DFT (PBEsol) run on Rb2CoF4 [I4/mmm], -2% uniaxial strain along [110] finished: density of states within about 0.2 eV of the Fermi level = 0.729 states/eV per atom, spin polarisation near the Fermi level = -99.99 %, largest spin moment on one atom = 2.671 μB, energy relative to the unstrained cell = 1.591 meV/atom, uniaxial stress, positive in tension = -1.434 GPa
r²SCAN+D3(BJ) run on C3H6Cl6Si3 [P-1], pressure: 0.5 GPa finished: lowest optical phonon at the zone centre (negative if imaginary) = 42.99 cm⁻¹
DFT (PBEsol) run on Co7Au [Fm-3m] (remark: doubtful: the cell is unstable against strain in DFT) finished: shear modulus (Hill average) = 105.9 GPa, Young's modulus (Hill average) = 276.2 GPa, elastic constant C11 = 312.2 GPa, elastic constant C12 = 195.3 GPa, elastic constant C44 = 157.6 GPa, Poisson's ratio (Hill average) = 0.303
hybrid DFT (HSE06) run on RbNaPb2Bi2 [P3m1] finished: density = 6.756 g/cm³, mean distance to the nearest neighbour = 3.214 Å, lattice constant a = 4.673 Å, lattice constant c = 12.23 Å, mean distance from the Bi site to its first shell of neighbours = 3.151 Å